Simulation summary

Within GGA-PBEsol, BeHg2S3 (Imm2) is found to have a lowest zone-centre optic mode frequency (negative when imaginary) of 26.83 cm-1, an average lattice thermal conductivity at 300 K of 2.024 W/mK and a mean phonon thermal conductivity κph at 300 K, excluding phonon-isotope scattering of 2.034 W/mK.
Within r²SCAN, Co4HfNbSi4 (Cmmm) is found to have a longest Si–X distance (X = first-shell neighbor) of 2.328 Å.
Within GGA-PBEsol, HfMo2VC4 (P4/mmm) is found to have a single-crystal elastic constant C33 of 679.3 GPa, a single-crystal elastic constant C44 of 166.4 GPa, a ν_VRH of 0.241, a vL (polycrystal) of 7.846 km s⁻¹, an aggregate shear-wave velocity VS of 4.585 km s⁻¹ and a Debye characteristic temperature from elastic data of 695.7 K.
Within HSE, MnRe2FeB4 (Pm) (remark: doubtful) is found to have a ΔEf of -0.22 eV per atom.
Within r²SCAN, Al3BP4 (Amm2) is found to have a ΔEf of -0.48 eV per atom.
Within HISS, VB (Pnma) is found to have a DOS near EF (about ±0.2 eV) of 0.137 states/eV per atom.
Within PET-OMat-S (machine-learned potential), Na2InGaSe4 (I-4) (under 0.5 GPa pressure) is found to have a lowest zone-centre optic mode frequency (negative when imaginary) of 47.10 cm-1.
TlHgFCl2 (P21/m) was studied in rVV10, where its lowest zone-centre optic mode frequency (negative when imaginary) equals 12.08 cm-1.
AgRb2VO4 (I-42m) (at 2.5 GPa) was studied in GGA-PBEsol, where its average volume per atom equals 17.5 Å³/atom.
Pb2ZnSn3S6 (C2/m) (constrained to the Pb2CdSn3S6 lattice) was studied in GGA-PBEsol, where its mean NN distance equals 2.633 Å and its average Zn-site bond length (6 nearest neighbors) equals 2.669 Å.
Within HSE, Ga2NP (P-4m2) is found to have an average volume per atom of 15.4 Å³/atom.
Within GGA-PBEsol, W2Sn2Te5Se3 (Pm) is found to have a DOS near EF (about ±0.4 eV) of 0.364 states/eV per atom.
Ta3Ru (Pm-3n) was studied in OFR2 (remark: doubtful: it includes the strain energy of another functional's geometry), where its relative energy vs. the P4/mmm polymorph equals 9.15 meV/atom.
Within GGA-PBEsol, Cd2SnSiN4 (I-4) (constrained to the Zn2SnSiN4 lattice) is found to have a static relative permittivity of 10.1.
Within r2SCAN+rVV10, CaMg2Ag4 (I4/mmm) (remark: doubtful) is found to have a DOS near EF (about ±0.2 eV) of 0.337 states/eV per atom.
Within HISS, InAl2N3 (P3m1) is found to have a calculated min. direct gap of 2.868 eV.